{"compound": "Rb2ThI6", "space_group": "Fm-3m", "method": "r²SCAN+rVV10", "net moment [μB per atom]": 0.0}
{"compound": "Mn2RuGe", "space_group": "P4/mmm, No. 123", "method": "r²SCAN", "net moment [μB per atom]": 0.0}
{"compound": "ThIn", "space_group": "I4_1/amd, No. 141", "method": "GGA-PBEsol", "net moment [μB per atom]": 0.0}
{"compound": "SrPa2O6", "space_group": "P3112", "method": "r²SCAN", "net moment [μB per atom]": 0.0}